crystal, symmetry, theory, G_Hill [GPa], Young's modulus (Voigt–Reuss–Hill average) [GPa], ν (Hill average), empirically estimated Vickers hardness [GPa], polycrystalline longitudinal sound velocity [km s⁻¹], S-wave velocity of the polycrystalline material [km s⁻¹]
tetragonal Ga3AlAs4, No. 115, GFN1-xTB (tight binding), 25.85, 66.27, 0.282, 3.903, 4.231, 2.332